Q: What does HSE06 give for Ac2O4Zn (I4/mmm)?
A: The calculated E_gap is 2.39 eV.

Task: estimate the MACE-MPA-0 (machine-learned potential) result for Al3Sc2Zn (R-3m).
Answer: volume per atom 17.8 Å^3/atom

Q: What does optB88-vdW give for Ga2MgSr (R3m) (remark: doubtful: it includes the strain energy of another functional's geometry)?
A: The E_form is -0.27 eV atom⁻¹.

Task: estimate the GW (G0W0@r²SCAN) result for HfTi4S10 (C2/m) (-1.6% biaxial strain in the (001) plane) (remark: doubtful).
Answer: calculated lowest direct band-gap energy E_dir 0.901 eV

Task: estimate the PBEsol result for GeMoO8Y2 (I-4).
Answer: static dielectric constant ε0 17.3

Task: estimate the PBEsol result for In2O8SbW (Cmmm).
Answer: DOS near EF (about ±0.4 eV) 0.104 states/eV per atom, Hill-averaged shear modulus GH 75.97 GPa, Hill-averaged Young's modulus 197.3 GPa, Hill-averaged Poisson ratio 0.298, polycrystalline longitudinal sound velocity 5.984 km/s and isotropic aggregate VS 3.208 km/s

Task: estimate the HSE06+BSE result for Cs4TlF5 (I4).
Answer: ground-state direct-exciton binding energy 1.476 eV, optical gap (lowest bright exciton) 4.520 eV and index of refraction at 589 nm (excitons included) 1.749

Task: estimate the PBEsol result for AlCaNi2 (R-3m).
Answer: stiffness matrix element C13 25.46 GPa, stiffness matrix element C33 92.73 GPa, stiffness matrix element C44 20.71 GPa, orientationally averaged unscreened plasma frequency 5.272 eV, ωp (basal plane) 6.103 eV and c-axis unscreened plasma energy 2.980 eV

Q: What does PBEsol give for AlO6ScZn3 (R3m)?
A: The volume per atom is 11.1 Å^3/atom.

Q: What does r²SCAN+D3(BJ)-ATM give for BaBiSbO6 (P312)?
A: The volume per atom is 16.5 Å^3/atom.

Task: estimate the r²SCAN+D3(BJ)-ATM result for O4SnTi (I-4m2).
Answer: volume per atom 12.5 Å^3/atom

Task: estimate the PET-MAD-S 1.6 (machine-learned potential) result for Mg4SSe4Sn (R3m).
Answer: lowest optical-branch frequency at the BZ center (negative for an imaginary mode) 48.04 cm⁻¹

Task: estimate the r²SCAN result for YRuIr (Imma).
Answer: DOS near EF (about ±0.2 eV) 0.903 states/eV per atom

Q: What does HSE06 give for CuGeZn2 (P63/mmc)?
A: The calculated E_gap is 0.00 eV.

Task: estimate the AM05 result for Ti2Nb2C3N (Cmmm).
Answer: DOS near EF (about ±0.2 eV) 0.331 states/eV per atom

Q: What does PBEsol give for Ag2Cu2LaLuZn6 (Imm2) ((010)-plane biaxial strain: -1.6%)?
A: The volume per atom is 16.5 Å^3/atom.